When Hg<sub>2</sub>O in C2/c is calculated with r2SCAN+rVV10, the ρ is 12.16 g cm⁻³, the signed distance to the hull of all other phases (positive above) is 18 meV atom⁻¹ and the energy of cohesion is 1.73 eV/atom.